First-principles data

Formula & Symmetry & Theory & Remark & Excess enthalpy over a mechanical mixture of I4/mmm K3InBr4 and I4/mmm Cs3InBr4 [meV per atom] \\
\hline
InKCs2Br4 & I4/mmm, #139 & HSE06 & doubtful: the cell and its end members may not have kept one structure & 22.60 \\